PBE0-D3(BJ)//ωB97X-D3(BJ) run on bimolecular oxidative-addition reaction between Mo(CH2CHCHCH2)2(g) and SiH2Cl2(g) producing MoH(CH2CHCHCH2)2(SiHCl2)(g) (remark: the same calculation in ωB97M-V missed its lab check on transition metals' reaction enthalpies; the bond is only partly broken in the product) finished: ΔrH(298 K) = -191.4 kJ/mol
r2SCAN meta-GGA run on amorphous indium-zinc oxide (1:3 In:Zn), Zn atom (bonded to 4 O; 3.54 Å from the defect) at interstitial H (charge -1; as H on metal; nearest metals Zn at 1.6 Å, In at 1.9 Å, Zn at 2.4 Å, Zn at 3.1 Å and Zn at 3.4 Å) (remark: not checked against measurements; a learned potential made the glass; usually not the lowest form at this charge; without the cell's charged background, about 0.2 eV higher per unit of positive charge; with the core hole its sign may differ) finished: initial-state zinc 1s core-electron binding energy minus its mean value in the film without defects = 0.26 eV, initial-state zinc 1s core-electron binding energy minus that of the same atom without the defect = 0.08 eV